First-principles data

When gaseous LaCl3(OMe2)⁻ (doublet, anion of: trichloro(dimethyl ether)lanthanum) is calculated with ωB97X-D3(BJ), the Hirshfeld charge of the lanthanum atom is 0.22 e, the least positive chlorine partial atomic charge (Hirshfeld) is -0.43 e, the Hirshfeld charge of the most positive chlorine atom is -0.41 e, the Hirshfeld charge on the dimethyl ether ligand is 0.03 e, the net Hirshfeld spin population at the La site is 0.86 and the Hirshfeld atomic spin population of each Cl is 0.01. We ran rev-vdW-DF2 on solid Ni(C7H14NS2)2 (C7H14NS2 has SMILES CCCN(CCC)C(=S)[S-]) (molecular crystal in P-1 with Z = 2 in the primitive cell, ordered approximant of a disordered structure) and found that its average length of the Ni–S bonds is 2.201 Å, its minimum intermolecular S–H distance is 2.73 Å, its minimum intermolecular C–H distance is 2.81 Å, its shortest H···H contact between neighboring molecules is 2.24 Å and its minimum intermolecular Ni–C distance is 3.87 Å. When acetic acid adsorbed on 4H-SiC(0001), with one H on each top Si atom (molecular adsorption, coverage 1.02 nm⁻²) is calculated with r²SCAN+rVV10 (remark: not checked against measurements), the E_ads (negative for stable adsorption) is -0.23 eV. When bulk α-PbO2-type (Pbcn) SnO2 is calculated with PBEsol on r²SCAN+rVV10 geometries (remark: not checked against measurements), the energy relative to bulk rutile (P42/mnm) is 42.4 meV per cation. We ran rev-vdW-DF2 on the reaction Ir(EtCp)(chd)* + H* → Ir(chd)* + EtCpH* on Ir(111) (EtCpH: 1-ethylcyclopentadiene, chd: 1,3-cyclohexadiene) (remark: this method puts whole depositions too far uphill) and found that its ΔE of reaction with adsorbates at infinite separation is -2.50 eV. We ran HSE on a Si atom (bonded to 1 O at 1.66 Å and 3 Si at 2.28 to 2.54 Å; 1.3 Å from the defect's centre; 0.9 Å into the Si from the interface) at an O vacancy (charge 0; 0.4 Å into the Si from the interface) in a stack of SiO2/Si(001) (biaxial strain: 1.5%, compressive) (remark: one small model of the interface) and found that its IAO atomic charge of silicon in the electronic ground state is 0.56 e. When the etch step (*N)3SiF + HF(g) + NH3(g) → (*N)2SiF2 + *NH + NH3(g) (HF breaking the Si-N back bond, with NH3 as the proton's relay) on amorphous Si3N4 substrate covered with NH2 at 4.3 per nm² and NH at 4.3 per nm² (Si site with initial bond lengths Si-F 1.61 Å and Si-N 1.74, 1.74, 1.75 Å, breaking the 1.74 Å bond, 1.16 nm² cell) is calculated with RPBE//r²SCAN+rVV10 (remark: not checked against measurements; its edge-sharing tetrahedra may be unusually reactive; one patch of a glass that a learned potential made; one site of one small amorphous model; the surface is metastable, as it has a lower form), the E_rxn (non-interacting products minus non-interacting reactants) is -0.60 eV, the ΔE (separated reactants → adsorbed products) is -0.56 eV and the desorption energy of the gas-phase product is -0.04 eV. When the reaction cyclo[CH(O)CHCHCHCH]* → (Cp)* + O* on Mo(321) is calculated with harmonic transition-state theory on RPBE//rev-vdW-DF2, the log10 of the forward rate constant in s⁻¹ at 200 °C is 10.8, the log10 of the forward rate constant in s⁻¹ at 300 °C is 11.3, the log10 of the forward rate constant in s⁻¹ at 400 °C is 11.6 and the log10 of the reverse reaction rate per site in s⁻¹ at unit coverages and 300 °C is -7.8. We ran B2GP-PLYP-D3(BJ)//ωB97X-D3(BJ) on the electron-induced loss of a singly charged iodine cation from gas-phase CH2ClI leaving neutral CH2Cl and 2 free electrons (remark: this method's mean absolute error is over its lab check's limit) and found that its thermodynamic threshold energy at 0 K is 12.30 eV. When 2H-MoS2 (P63/mmc) with As on 2.08% of the S sites (7.7×10²⁰ cm⁻³) (bulk layered crystal, periodic array of neutral dopants, at the undoped r2SCAN+rVV10 lattice, no spin-orbit coupling) is calculated with HSE06 on r²SCAN+rVV10 geometries (remark: not checked against measurements), the energy of the conduction valley at K relative to the band edge (undoped host) is 0.001 eV and the change on doping in the energy of the conduction valley at K relative to the band edge is 0.025 eV. We ran LAK on r²SCAN geometries on an In atom (bonded to 5 O; 2.69 Å from the defect) at interstitial H (charge +1; as a hydroxyl; nearest metals Zn at 2.2 Å, Ga at 2.4 Å, Zn at 2.6 Å, Zn at 2.7 Å and In at 2.7 Å) in amorphous InGaZnO4 (cooled at 270 K/ps) (remark: such values missed their lab check, which had only other elements; a learned potential made the glass) and found that its quadrupole coupling constant C_Q of ¹¹⁵In is 313 MHz. When the gas-phase electron-impact dissociative ionization e + RuBr2(CO)3 → RuBr(CO)3⁺ + Br + 2e is calculated with ωB97M-V//ωB97X-D3(BJ) (remark: not checked against measurements), the thermodynamic threshold energy at 0 K is 10.34 eV.